Computed values

PBEsol+SOC gives a (001) film of ZrTiSn (about 8 Å thick (on the ordered crystal's own axes), with Pb for the outermost Sn) a theoretical band gap of 0.0 eV. DFT-PBEsol predicts that the ZnNaKSe2(001) surface in C2/c, monoclinic (8.1 Å thick film) has an ionization potential of 4.6 eV. DFT-r2SCAN predicts that the CdPb4S5(100) surface in Immm, orthorhombic (6.1 Å thick film) has an electron work function of 4.5 eV. DFT-PBEsol predicts that SnCa3Se4 in P4/mmm, tetragonal has a formation energy of -1.6 eV/atom.